compound, case, method, remark, segregation energy relative to a substitutional site in bulk RhAl (negative = favorable segregation) [eV]
substitutional Zr on the Rh site at the Σ3 (112)[1-10] symmetric tilt grain boundary of CsCl-type RhAl, "one solute per 0.87 nm² of GB, occupying the Rh site that is most compressed", DFT (r2SCAN), not checked against measurements, -0.46